Task: estimate the rev-vdW-DF2 result for Ta(CH3OH)(CH3O)3N* → Ta(CH3O)3N* + CH3OH* on the N-terminated ε-TaN(10-11) surface.
Answer: TS Ta···O distance (bond cleavage) 3.08 Å, ν_imag of the transition state (magnitude, slab frozen) 78 1/cm, transition-state net Bader charge of the adsorbate -0.72 e and ZPE correction to the forward barrier -0.08 eV